formula & space group & system & theory & remark & result \\
\hline
CrB-type SiY & - & - & TASK & not checked against measurements & areal ballistic conductance for transport normal to the (111) plane 0.508 ×10¹⁵ S/m²; ballistic conductance per area, mean over all planes 0.412 ×10¹⁵ S/m² \\
amorphous indium-zinc oxide (1:1 In:Zn) & - & O atom (bonded to 1 In and 3 Zn; 2.85 Å from the defect) at an O vacancy (charge 0; the missing O was bonded to 2 In and 2 Zn; nearest metals Zn at 1.6 Å, In at 2.0 Å, Zn at 2.1 Å, In at 2.3 Å and Zn at 3.4 Å) & LAK on r2SCAN geometries & such values missed their lab check; a learned potential made the glass; it may ionize in a larger cell & ¹⁷O quadrupole coupling C_Q (eQV_zz/h) 3.16 MHz \\
rock-salt CTa & Fm-3m, #225 & - & rev-vdW-DF2 & - & ω_max (no LO–TO splitting) 671 1/cm; E_ZPE 0.069 eV per atom; lattice vibrational entropy at T = 298 K per mol of formula units 42.6 J/(mol K) \\
gas-phase dissociative ionization e⁻ + SiF4(thf) → SiF4 + THF⁺ + 2 e⁻ & - & thf: tetrahydrofuran & PBE0-D3(BJ)//ωB97X-D3(BJ) & not checked against measurements & thermodynamic threshold (T = 0 K) 9.26 eV \\
rock-salt-structured MgO with Mg-site Be substitution (1 in 16 f.u.) & - & (001) film coherently strained to TiN, space group Cm & HSE06 on r2SCAN+rVV10 geometries & not checked against measurements & computed bandgap energy 6.34 eV \\
amorphous gallium-zinc oxide (5:1 Ga:Zn) & - & Ga atom (neighbours O at 1.81, 1.84 and 1.85 Å; H at 1.59 Å; nearest metal Ga at 3.06 Å; 1.59 Å from the defect) at an O vacancy holding one H (charge 0; as H on metal; the missing O was bonded to 3 Ga and 1 Zn; nearest metals Ga at 1.6 Å, Ga at 1.9 Å, Ga at 2.3 Å, Zn at 2.7 Å and Ga at 3.4 Å) & HSE06 on r2SCAN geometries & not checked against measurements; a learned potential made the glass; this method's Ga and In couplings were 30 to 70% too small in two measured radicals; the isotropic part lacks core polarization; this form is never the stable one in HSE06 & Fermi contact term of the ⁶⁹Ga nucleus 473 MHz; principal value of A(⁶⁹Ga) with the smallest magnitude 451 MHz; intermediate-magnitude principal value of the ⁶⁹Ga hyperfine tensor 452 MHz; principal ⁶⁹Ga hyperfine coupling constant of largest magnitude 516 MHz \\
thiophene adsorbed on amorphous Al2O3 with 7.2 OH per nm² & - & molecular adsorbate, areal density 0.90 nm⁻² & RPBE-D3//r2SCAN+rVV10 & not checked against measurements; one small patch, and a learned potential made the glass; the surface is metastable, as it has a lower form; a bond of the surface opens & E_ad (negative values indicate attraction to the surface) -0.74 eV \\
GaInO4Zn & P2/m, #10 & Al–Zn complex (Al_Ga–Zn_Ga), Ga and Zn ordered in rows, charge 0, spin 1/2, about Cs symmetry, nucleus: In with 6 O at 2.15 to 2.23 Å, 4.42 Å from the atom with the most spin, mean of 2 alike & PBEsol on HSE06 geometries & - & local spin population from Voronoi analysis 0.000 electrons \\
amorphous Ga-Zn oxide (Ga:Zn = 2:1) & - & O atom (bonded to 3 Ga and 1 Zn; to 2 Ga and 1 Zn without the defect; 2.65 Å from the defect) at an O vacancy holding one H (charge +1; as H on metal; the missing O was bonded to 2 Ga and 1 Zn; nearest metals Ga at 1.8 Å, Zn at 2.0 Å, Ga at 2.5 Å, Zn at 3.1 Å and Ga at 3.3 Å) & LAK on r2SCAN geometries & such values missed their lab check; a learned potential made the glass & ¹⁷O quadrupole coupling C_Q (eQV_zz/h) 2.89 MHz \\
methylated a-SiO2 slab modeling SiOCH, bearing 2.8 Si-CH3 groups and 1.4 OH groups per nm² & - & MoCl5 adsorbed on a full inhibitor layer of acetic acid (bound by AcOH + OH* → C2H3O2* + H2O; 0.7 per nm²), 1.45 nm² of surface per supercell & transition-state theory on optB88-vdW//r2SCAN+rVV10 & not checked against measurements; one patch of a glass that a learned potential made; the slab may have a lower form; with estimated vibrations & log10 of the rate coefficient for molecular desorption in s⁻¹ at 250 °C 11.6; log10 of the rate coefficient for molecular desorption in s⁻¹ at 400 °C 12.8 \\
missing oxygen atom near the interface of o-Hf0.5Zr0.5O2(100) on a-SiO2 & - & d = 5.7 Å from interface 1 into a-SiO2, local coordination 2 × Si & HSE06 & one site in one model; a metastable level; includes a wider rearrangement of the stack; not converged with the cell's size; this method missed its lab check; includes rebonding & vertical level above valence band of orthorhombic Hf0.5Zr0.5O2 (charge +1 to +2) 1.14 eV; Franck-Condon shift in the final state of the +1 → +2 charge transition 2.24 eV; mass-weighted displacement ΔQ between charge states +2 and +1 10.1 amu^½ Å \\
isolated Zn⁰–Sr⁰ atom pair & - & lowest state found, impact parameter b = 0, vs. E_cm & scalar-relativistic LDA & not checked against measurements & internuclear separation at closest approach for E = 1000 eV 0.604 Å; internuclear separation at closest approach for E = 3000 eV 0.4209 Å \\